First-principles data

[HSE06 (partly with r2SCAN force constants) + T-matrix and Boltzmann transport] 4H-silicon carbide, substitutional O impurity at the C site (OC), 4H polytype, off-center O on the hexagonal C site, neutral charge state, defect concentration 1×10²⁰ cm⁻³ (remark: the same calculation in r2SCAN missed its lab check; from a small supercell, whose images affect the defect strongly): mean phonon-defect scattering rate at 2 THz (mass perturbation only) = 0.0014 ns⁻¹, mean phonon-defect scattering rate at 3 THz (mass perturbation only) = 0.0073 ns⁻¹, mean phonon-defect scattering rate at 4 THz (mass perturbation only) = 0.024 ns⁻¹, mean phonon-defect scattering rate at 6 THz (mass perturbation only) = 0.13 ns⁻¹, mean phonon-defect scattering rate at 8 THz (mass perturbation only) = 0.72 ns⁻¹, mean phonon-defect scattering rate at 12 THz (mass perturbation only) = 0.85 ns⁻¹